First-principles data

LaYB12 (P4/mmm, No. 123) by DFT (r2SCAN) => optical reflectivity R at 450 nm 26 %, optical reflectivity R at 550 nm 18 %, optical reflectivity R at 633 nm 6 %, optical reflectivity R at 650 nm 6 %
YRhPt2Ge2 (P-3m1, No. 164) by DFT (r2SCAN) => optical reflectivity R at 450 nm 51 %, optical reflectivity R at 550 nm 49 %, optical reflectivity R at 633 nm 57 %, optical reflectivity R at 650 nm 59 %
YPt4Ge12 (Im-3, No. 204) by DFT (r2SCAN) => optical reflectivity R at 450 nm 56 %, optical reflectivity R at 550 nm 48 %, optical reflectivity R at 633 nm 48 %, optical reflectivity R at 650 nm 49 %
SrY2Ag (P4mm, No. 99) by DFT (r2SCAN) => optical reflectivity R at 450 nm 54 %, optical reflectivity R at 550 nm 53 %, optical reflectivity R at 633 nm 52 %, optical reflectivity R at 650 nm 52 %
Cu2ZrTe2Se (C2/m, No. 12) by DFT (r2SCAN) => optical reflectivity R at 450 nm 39 %, optical reflectivity R at 550 nm 38 %, optical reflectivity R at 633 nm 36 %, optical reflectivity R at 650 nm 36 %
W3Ir2N (P4132) by DFT (r2SCAN) => optical reflectivity R at 450 nm 60 %, optical reflectivity R at 550 nm 60 %, optical reflectivity R at 633 nm 60 %, optical reflectivity R at 650 nm 59 %
PdCuAu2 (P4/mmm, No. 123) by DFT (r2SCAN) => optical reflectivity R at 450 nm 53 %, optical reflectivity R at 550 nm 62 %, optical reflectivity R at 633 nm 66 %, optical reflectivity R at 650 nm 66 %
TiNbC2 (P4/mmm) by DFT (r2SCAN) => optical reflectivity R at 450 nm 43 %, optical reflectivity R at 550 nm 36 %, optical reflectivity R at 633 nm 35 %, optical reflectivity R at 650 nm 34 %
Cu3AuIn (Imma, No. 74) by DFT (r2SCAN) => optical reflectivity R at 450 nm 55 %, optical reflectivity R at 550 nm 66 %, optical reflectivity R at 633 nm 69 %, optical reflectivity R at 650 nm 71 %
AsSe (Pmma, No. 51) by r2SCAN+rVV10 => optical reflectivity R at 450 nm 34 %, optical reflectivity R at 550 nm 36 %, optical reflectivity R at 633 nm 40 %, optical reflectivity R at 650 nm 40 %
PdPtIn (C2/m, No. 12) by DFT (r2SCAN) => optical reflectivity R at 450 nm 53 %, optical reflectivity R at 550 nm 57 %, optical reflectivity R at 633 nm 59 %, optical reflectivity R at 650 nm 59 %
Sc2CSe (P63/mmc) by DFT (r2SCAN) => optical reflectivity R at 450 nm 36 %, optical reflectivity R at 550 nm 41 %, optical reflectivity R at 633 nm 42 %, optical reflectivity R at 650 nm 42 %
Zr2CuAuGa2 (P3m1, No. 156) by DFT (r2SCAN) => optical reflectivity R at 450 nm 49 %, optical reflectivity R at 550 nm 52 %, optical reflectivity R at 633 nm 53 %, optical reflectivity R at 650 nm 53 %
Y3ZnAl2 (P-3m1, No. 164) by DFT (r2SCAN) => optical reflectivity R at 450 nm 57 %, optical reflectivity R at 550 nm 58 %, optical reflectivity R at 633 nm 58 %, optical reflectivity R at 650 nm 59 %
Sr2PdAg2 (C2/m) by DFT (r2SCAN) => optical reflectivity R at 450 nm 46 %, optical reflectivity R at 550 nm 55 %, optical reflectivity R at 633 nm 53 %, optical reflectivity R at 650 nm 54 %
NbCoIrAl (F-43m, No. 216) by DFT (r2SCAN) => optical reflectivity R at 450 nm 55 %, optical reflectivity R at 550 nm 49 %, optical reflectivity R at 633 nm 54 %, optical reflectivity R at 650 nm 55 %